| Formula | Symmetry | Theory | Remark | Result |
|---|---|---|---|---|
| ReNi4 | I4/m, tetragonal | MACE-MPA-0 (machine-learned potential) | without LO-TO splitting | highest zone-center phonon frequency 263 cm⁻¹ |
| Ca2Cu3O4Cl2 | I4/mmm, tetragonal | PBEsol | - | density of states within about 0.4 eV of the Fermi level 0.258 states/eV per atom; spin polarisation near the Fermi level -1.83 %; largest spin moment on one atom 0.408 μB |